r2SCAN run on rutile GeO₂ (P42/mnm) with Sb at 2.08% of the Ge positions and a dopant density of 7.5 × 10²⁰ /cm³, periodic array of neutral dopants, at the undoped r2SCAN lattice, site symmetry mmm (remark: not checked against measurements) finished: mean Sb nearest-neighbour bond length = 1.960 angstrom, smallest first-neighbour distance around antimony = 1.959 angstrom, longest bond distance from Sb to its first coordination shell = 1.961 angstrom, displacement of the Sb atom from its ideal lattice site = 0.00 angstrom, mean nearest-neighbour distance at the substitution site in the pristine host = 1.888 angstrom
r2SCAN run on MgZnO2 (Pmc21) with Sb on 12.5% of the Mg sites (2.6×10²¹ cm⁻³), ordered alloy, periodic array of neutral dopants, at the undoped r2SCAN lattice, site symmetry m (remark: not checked against measurements; the host is distorted throughout the cell; another form is close in energy, and other methods may prefer it) finished: mean Sb nearest-neighbour bond length = 2.265 angstrom, smallest first-neighbour distance around antimony = 2.077 angstrom, longest bond distance from Sb to its first coordination shell = 2.569 angstrom, displacement of the Sb atom from its ideal lattice site = 0.31 angstrom, total magnetic moment per dopant = 1 μ_B, mean nearest-neighbour distance at the substitution site in the pristine host = 1.964 angstrom